First-principles data

* AcRb3Te6Y2 [C2/m]: r2SCAN+rVV10 formation enthalpy -1.7 eV/atom
* FeNiRh [Imm2]: r²SCAN formation enthalpy -0.1 eV/atom
* AuCo2S4 [Fd-3m]: r²SCAN formation enthalpy -0.4 eV/atom
* N8Na4Np3Tc [R-3m]: r²SCAN formation enthalpy -0.9 eV/atom
* Na2USe4 [Cmmm]: r2SCAN+rVV10 formation enthalpy -1.2 eV/atom
* Co3IrTe8 [C2/m]: r2SCAN+rVV10 formation enthalpy -0.2 eV/atom
* CaLa2Pt [R3m]: r²SCAN formation enthalpy -0.6 eV/atom
* C12H16NiS8 [P1]: r2SCAN+rVV10 formation enthalpy -0.1 eV/atom